Calculated properties

CdAgCl3 (P-31m) (on the lattice of MgAgCl3) was studied in r2SCAN, where its direction-averaged optical dielectric constant equals 3.694, its isotropically averaged refractive index n(λ → ∞) equals 1.922 and its optical birefringence (extraordinary minus ordinary) equals -0.092.

MgMnCu4Si2S8 (Pm) was studied in PET-OMat-S (machine-learned potential), where its average volume per atom equals 18.8 Å^3/atom.

Within HSE06, RbCo2P2 (I4/mmm) is found to have a theoretical band gap of 0.00 eV.

Within B1WC, RbBr2 (C2/m) is found to have a theoretical minimum vertical band gap of 2.897 eV.